Computed values

[r²SCAN] monoclinic Y2Rh2Ge in C2/c: volume = 19.8 Å³ per atom
[Boltzmann equation in r2SCAN, with Ge's mass set to 24.3] La2MgGeO6 in R-3, temperature: 300, mass of: Ge, mass: 24.3: mean lattice thermal conductivity at 300 K by the Boltzmann equation in r2SCAN, with one element's mass changed = 3.58 W/(m K), lattice thermal conductivity in its best direction at 300 K by the Boltzmann equation in r2SCAN, with one element's mass changed = 4.16 W/(m K), lattice thermal conductivity in its worst direction at 300 K by the Boltzmann equation in r2SCAN, with one element's mass changed = 3.29 W/(m K), ratio of the best direction's lattice thermal conductivity to the worst's at 300 K by the Boltzmann equation in r2SCAN, with one element's mass changed = 1.26, mean lattice thermal conductivity with one isotope of each element at 300 K by the Boltzmann equation in r2SCAN, with one element's mass changed = 3.62 W/(m K), mean width of the phonons, as a share of their frequency, at 300 K by the Boltzmann equation in r2SCAN, with one element's mass changed = 2.88 %
[r²SCAN] orthorhombic HfZnAl in Imma: calculated band gap = 0.00 eV
[r2SCAN+rVV10 with the gap of HSE06, with independent particles] tetragonal CuMg2GaSe4 in I-4: film's extinction coefficient k at 633 nm = 0.00, film's refractive index n at 633 nm = 2.53
[r2SCAN+rVV10] Ba2ZnIn7 in P4mm: bulk modulus = 45 GPa
[G0W0@r2SCAN] Y2Ge3 in Immm: lifetime of electrons at 2 eV by G0W0 = 10.9 fs, inelastic mean free path of electrons at 2 eV by G0W0 = 6.1 nm, inelastic mean free path of electrons at 5 eV by G0W0 = 1.0 nm, lifetime of holes at 2 eV by G0W0 = 6.8 fs, inelastic mean free path of holes at 2 eV by G0W0 = 2.8 nm
[derived from AMSET without the carriers' screening of phonons (r2SCAN's bands fitted to HSE06's, with spin-orbit coupling), and from the phonons' Boltzmann equation (r2SCAN+rVV10)] cubic Mg3HgTe4 in P-43m: peak figure of merit with electrons at 300 K for the calculated lattice = 0.0428
[GGA-PBEsol] tetragonal Hf3Ga2 in P4/mbm: energy of formation = -0.49 eV per atom